Simulation summary

Q: What does r²SCAN give for BiY6P3S2 (C2/m)?
A: The electric field gradient Vzz at Bi is 3.50 ×10²¹ V/m², the asymmetry parameter η of the Bi EFG tensor is 0.86, the magnitude of the Bi quadrupole coupling constant is 35.7 MHz, the highest ν_NQR(Bi) is 5.58 MHz, the electric field gradient Vzz at S is -0.75 ×10²¹ V/m² and the asymmetry parameter η of the S EFG tensor is 0.17.